Calculated properties

Pt2FeGa in P4/mmm, no. 123 by r2SCAN + SOC => mL(Fe) with spins along the c direction 0.057 Bohr magnetons, Fe orbital moment for magnetization along the a axis 0.020 Bohr magnetons
Mg5IrPt4 in P4/mmm, 193Ir Mössbauer spectrum by DFT (r2SCAN) => QS(Ir) 0.50 mm/s, EFG Vzz (Ir) 3.24 ×10²¹ V/m², quadrupole asymmetry parameter for iridium 0.00
Sr2Rh3Ir2B4 in Fmmm, no. 69 by DFT (r2SCAN) => EFG Vzz (Ir) 32.0 ×10²¹ V/m², quadrupole asymmetry parameter for iridium 0.18
VMnSi4 in C2/m, no. 12 by DFT (r2SCAN) => spin-wave stiffness constant D 785 meV Å², exchange stiffness 3.0 pJ/m